DFT results

GGA-PBEsol gives W3MoSe4Te3S (Pm) (remark: doubtful: it includes the strain energy of another functional's geometry) an energy of mixing from W3MoSe4Te4 and W3MoSe4S4 in the Pm structure of 15.74 meV/atom.